olivine-type lithium iron(II) arsenate
functional: r2SCAN+U
maximum local magnetic moment: 3.45 μB
saturation magnetization: 0.00 T
energy of the lowest non-ferromagnetic order relative to the ferromagnetic state: -14 meV per magnetic atom

MnGa2I8 (space group C2/m, monoclinic)
functional: r2SCAN+U+rVV10
maximum local magnetic moment: 4.62 μB
saturation magnetization: 0.00 T
energy of the lowest non-ferromagnetic order relative to the ferromagnetic state: -1 meV per magnetic atom

Tl3CrTe3 (space group P63/m, hexagonal)
functional: DFT-r2SCAN
maximum local magnetic moment: 3.20 μB
saturation magnetization: 0.00 T
energy of the lowest non-ferromagnetic order relative to the ferromagnetic state: -7 meV per magnetic atom

K2NiAs2 (space group Immm, orthorhombic)
functional: DFT-PBE
maximum local magnetic moment: 0.40 μB
saturation magnetization: 0.00 T
modulus of the electron spin polarization P(E_F): 0.0 %
energy of the lowest non-ferromagnetic order relative to the ferromagnetic state: -12 meV per magnetic atom

K4V5O14 (space group C2, monoclinic)
functional: r2SCAN+rVV10
remark: the magnetic order is undecided
maximum local magnetic moment: 0.59 μB
saturation magnetization: 0.03 T

Sc4GaAs (space group I422, tetragonal)
functional: DFT-r2SCAN
maximum local magnetic moment: 0.43 μB
saturation magnetization: 0.31 T
modulus of the electron spin polarization P(E_F): 13 %
energy of the lowest non-ferromagnetic order relative to the ferromagnetic state: 12 meV per magnetic atom

HgMo2F6 (space group Fm-3m)
functional: DFT-r2SCAN
maximum local magnetic moment: 1.73 μB
saturation magnetization: 0.00 T
energy of the lowest non-ferromagnetic order relative to the ferromagnetic state: -140 meV per magnetic atom

Ba2CuPdO4 (space group P21/m, monoclinic)
functional: DFT-r2SCAN
maximum local magnetic moment: 0.48 μB
saturation magnetization: 0.00 T
energy of the lowest non-ferromagnetic order relative to the ferromagnetic state: -74.1 meV per magnetic atom